{"formula": "Mg2Cd3SeSTe3", "sg": "C2221", "xc": "r2SCAN", "volume per atom [A^3/atom]": 31.2}